DFT results

CaLa2ZrO6 (R-3, rhombohedral) by HISS+SOC (remark: doubtful) → electron effective mass m* 0.66 m_e
SnPb5S3TeSe2 (Cm, monoclinic) by r²SCAN (remark: doubtful) → electron effective mass m* 0.18 m_e
Al2BP2As (I-4m2, tetragonal) by rSCAN → electron effective mass m* 0.34 m_e
CdZn3Se3Te (Imm2, orthorhombic) by PBEsol → electron effective mass m* 0.07 m_e
RbLiPdF6 (P312, trigonal) by WC (remark: doubtful) → electron effective mass m* 5.69 m_e
Rb2PdF3Cl (Amm2, orthorhombic) by r²SCAN+SOC (remark: doubtful) → electron effective mass m* 2.23 m_e
Ba2Ca2SbBiS (I4mm, tetragonal) by r²SCAN+SOC → electron effective mass m* 0.20 m_e
Ca2V2O7 (C2/m) by LDA+U → electron effective mass m* 1.81 m_e
CsTiO6I (P312, trigonal) by PBEsol → electron effective mass m* 0.77 m_e
CdBr2 (R-3m), sheet, 1 layer by r²SCAN+D3(BJ) → electron effective mass m* 0.38 m_e
Sr4PbSe5 (I4/m, tetragonal) by r²SCAN → electron effective mass m* 0.26 m_e
tetragonal calcium titanate perovskite by mBEEF (remark: doubtful) → electron effective mass m* 0.85 m_e
BaSr3S4 (P4/mmm, tetragonal) by PBEsol (remark: doubtful) → electron effective mass m* 0.42 m_e
MgAg2SiTe3S (Cm, monoclinic) by PBEsol → electron effective mass m* 0.12 m_e
InGeTe3 (R-3), sheet, 1 layer by r²SCAN+D3(BJ) (remark: doubtful) → electron effective mass m* 0.42 m_e
WMoS3Se (C2/m, monoclinic) by LDA → electron effective mass m* 0.57 m_e
YBiO2Se (Cmcm, orthorhombic) by LDA → electron effective mass m* 0.53 m_e
InGaAl2Se6 (Cm, monoclinic) by r²SCAN+D3(BJ) → electron effective mass m* 0.21 m_e
BeCuGaSe3 (Cm) by PBEsol → electron effective mass m* 0.11 m_e
Ba2SrPbO5 (P-42m, tetragonal) by r²SCAN → electron effective mass m* 0.45 m_e
CsRbBi2S4 (C2) by LDA → electron effective mass m* 0.71 m_e
Pb5STe2Se2 (Imm2) by r²SCAN (remark: doubtful) → electron effective mass m* 0.16 m_e
Mo2O2ICl7 (P1) by mTASK → electron effective mass m* 1.72 m_e
Ca2Nb2O7 (calcium pyroniobate) (C2/m, monoclinic) by r²SCAN (remark: doubtful) → electron effective mass m* 2.55 m_e
Mg2Hg2SeTe3 (Pm, monoclinic) by PBEsol → electron effective mass m* 0.08 m_e
KRbSnI6 (Pc, monoclinic) by PBEsol+D3(BJ) → electron effective mass m* 0.61 m_e
Cd3Zn2SeTe4 (R3m, rhombohedral) by rev-vdW-DF2 → electron effective mass m* 0.05 m_e
AgZnAsO4 (I-4, tetragonal) by LDA → electron effective mass m* 0.33 m_e
Mg4HfZrTi2O12 (R3, rhombohedral) by TPSS → electron effective mass m* 4.60 m_e
Rb2KCu3As2 (R-3m, rhombohedral) by r²SCAN → electron effective mass m* 0.46 m_e
ZnCd3Ta2N6 (C2/m) by PBEsol → electron effective mass m* 0.56 m_e
CuAsSe2 (Pnma, orthorhombic) by r²SCAN+rVV10 → electron effective mass m* 0.31 m_e